Simulation summary

Crystal & Space group & Theory & Theoretical band gap [eV] \\
\hline
NpBa2CsO5 & Immm, orthorhombic & r2SCAN meta-GGA & 1.1 \\